DFT results

## stibnite Sb2S3 in Pnma, +1% uniaxial strain along [001]
HSE06+D3 results
calculated min. direct gap: 2.013 eV
strain energy per atom: 0.238 meV per atom
uniaxial stress (tension positive): 0.327 GPa
experiment: unstrained Sb2S3 (Pnma): smallest direct gap = 1.72 eV (single crystal, direct, optical absorption)